CuNiO(PO4) (No. 12) (element: Li) was studied in r2SCAN meta-GGA, where its mean voltage of filling it with Li equals 3.50 V and its capacity on filling it with Li equals 57 mAh/g.